Simulation summary

| Crystal | Symmetry | System | Functional | Remark | q_min (lowest stable charge state) [e] |
|---|---|---|---|---|---|
| Si2CN4 | Aea2 | Cd on C's site | DD-RSH-CAM | a further charge may be stable | -2 |